DFT (r2SCAN) predicts that a free-standing [100] nanowire (d = 1.3 nm) of hafnium disilicide [Cmcm] (30 atoms per unit cell, composition Hf₁₀Si₂₀, T = 300 K, transport along the wire axis) (remark: not checked against measurements; partly reconstructed from the ideal cut) has a Sharvin conductance of 4.08 G₀, a Sharvin conductance per unit cross section GSh/A of 0.238 ×10¹⁵ S/m², a ballistic conductance per unit area normalised by its bulk value of 0.652 and a bulk-normalized conductivity (CRTA, same τ as bulk) of 0.245. DFT (r2SCAN) gives an In atom (bonded to 6 O; 3.29 Å from the defect) at an O vacancy (charge +2; the missing O was bonded to 1 In and 2 Ga; nearest metals Ga at 1.9 Å, Ga at 2.1 Å, In at 2.1 Å, In at 3.3 Å and Ga at 3.5 Å) in amorphous In-Ga-Zn oxide (In:Ga:Zn = 3:2:1) (remark: such values missed their lab check, which had only other elements; a learned potential made the glass; includes a lasting rearrangement of the glass) a C_Q (e²qQ/h) of ¹¹⁵In of -234 MHz and an asymmetry parameter of the nuclear quadrupole interaction of 0.24. TASK on r²SCAN geometries gives InAlP2 (P-4m2) with Mg on 12.5% of the Al sites (1.4×10²¹ cm⁻³) (ordered alloy, periodic array of neutral dopants, at the undoped r2SCAN lattice, no spin-orbit coupling) (remark: not checked against measurements) a scattering potential of the dopant for valence band holes (product of cell volume and r.m.s. matrix element, wave vector change 0.78 Å⁻¹, 0.21 eV from the band edge) of 40 eV Å³. r²SCAN+rVV10 predicts that initially bare α-MoO3(010), after replacing 7.0 O per nm² by S (1.29 nm² cell) (remark: the slab may be too thin) has a vacuum level shift relative to the unmodified surface, referenced to the electrostatic potential deep in the slab of -0.94 eV. DD-RSH-CAM predicts that manganese replacing aluminum in Al₇ScN₈ [Cm] (ordered alloy, Wyckoff position 2a, coordinated by 4 N at an average distance of 1.91 Å) (remark: this method missed its lab check) has a minimum stable charge q_min of -1 e. HISS predicts that a dangling bond on an O atom bonded to two Hf, near the interface between amorphous HfO₂ and 1L MoS₂ (at a depth of 1.2 Å in amorphous HfO₂ from interface 2) (remark: one site in one model; a metastable level in HSE06; the defect moves or rebonds away from this site; the same calculation in HSE06 missed its lab check) has a trap level Et(+1/0) measured from EV of the MoS₂ monolayer of 1.03 eV. DFT (r2SCAN) gives a Ga atom (bonded to 4 O; 3.32 Å from the defect) at interstitial H (charge -1; as H on metal; nearest metals Zn at 1.6 Å, Ga at 2.2 Å, Ga at 2.6 Å, Ga at 3.0 Å and Zn at 3.1 Å) in amorphous In-Ga-Zn oxide (In:Ga:Zn = 1:1:4) (remark: such values missed their lab check; a learned potential made the glass; usually not the lowest form at this charge; includes a lasting rearrangement of the glass) a nuclear quadrupole coupling constant C_Q of ⁷¹Ga of 13.9 MHz and an asymmetry parameter of the nuclear quadrupole interaction of 0.32. LAK with a full core hole on r²SCAN geometries gives an O atom (of a hydroxyl; neighbours Ga at 1.92 Å (which has 4 O), Zn at 2.01 Å (4 O), Zn at 2.18 Å (4 O); H at 0.985 Å; 0.98 Å from the defect) at interstitial H (charge +1; as a hydroxyl; nearest metals Ga at 2.4 Å, Zn at 2.5 Å, Ga at 2.7 Å, Ga at 2.8 Å and Zn at 2.8 Å) in amorphous ternary oxide containing gallium and zinc in a mole ratio of 2 to 1 (remark: such values missed their lab check; a learned potential made the glass) an O K-edge NEXAFS onset shift referenced to the same atom without the defect of 2.58 eV and an E_centroid(with defect) − E_centroid(without defect) for the same atom's O K-edge absorption of 0.96 eV. RPBE//rev-vdW-DF2 gives the reaction Hf(CH3O)(MeCp)2(CH3)* → Hf(CH3O)(MeCp)2(CH2)* + H* on Si-terminated HfSi(210) (axes b < c < a) (remark: the reactant is unbound in this method, so this means little) an activation barrier relative to the adsorbed reactant of 1.59 eV. DD-r²SCAN gives a pair made of an aluminum vacancy and germanium replacing aluminum in aluminum arsenide (ground-state configuration along the migration path) (remark: not checked against measurements) a relaxation volume for q = -2, EF at the VBM of -10.6 Å3 and a relaxation volume (charge state -2, electron reservoir at the CBM) of -4.8 Å3. r²SCAN+rVV10 + SOC gives substitutional Ag on the Pd site in a freestanding pentagonal PdS₂ monolayer (remark: such values missed their lab check) a (1+/0) thermodynamic transition level above the valence band edge of -0.05 eV, a (1+/0) thermodynamic transition level below the conduction band edge of 1.46 eV, a CTL (+1/0) w.r.t. vacuum of -5.79 eV, a (0/1−) thermodynamic transition level above the valence band edge of 1.40 eV, a (0/1−) thermodynamic transition level below the conduction band edge of 0.01 eV and a CTL (0/-1) w.r.t. vacuum of -4.35 eV. DFT-PBEsol predicts that the band of the rock of CH3 bonded to three Mo (mixed with the torsion of CH3 bonded to three Mo; the lower in wavenumber of 2 such; one mode per cell) at the reacting site after the step AlMe2(OiPr) → AlMe(OiPr)* + Me* on bare molybdenum (110) substrate (in-plane cell area of 1.1 nm²) (remark: not checked against measurements; the product may have lower forms) has an infrared intensity I⊥ (per cell, field perpendicular to the surface plane) of 0.0 km/mol.